Simulation summary

SevenNet-l3i5 (machine-learned potential) run on BiNi2Sb (No. 187) finished: excess enthalpy over a mechanical mixture of P63/mmc BiNi and P63/mmc SbNi = 4.345 meV per atom